Q: What does PET-OMAD-S (machine-learned potential) give for Pd2ZrSr (space group P4/mmm, no. 123) (-1.5% biaxial strain in (001), no Poisson relaxation)?
A: The energy relative to the unstrained cell is 5.641 meV/atom and the mean in-plane stress, positive in tension is -2.892 GPa.

Q: What does DFT (PBEsol) give for AgLi4Cl5 (space group R3m, no. 160) (uniaxial ε_[1-100] = +2%, ε⊥ = 0)?
A: The energy relative to the unstrained cell is 0.901 meV/atom and the uniaxial stress, positive in tension is 0.678 GPa.